La2(HPO3)3·2H2O in P-1 by r2SCAN → band gap pressure coefficient 101 meV/GPa, computed V(dE_g/dV) -4.20 eV, computed dE_g^dir/d ln V -4.34 eV, hydrostatic bulk modulus 41.6 GPa
K3Yb(BO3)2 in Pnnm by r2SCAN shifted to the HSE06 gap → refractive index along the a axis at 589 nm 1.56, index of refraction along b at a wavelength of 589 nm 1.60, index of refraction for c-polarized light (589 nm) 1.60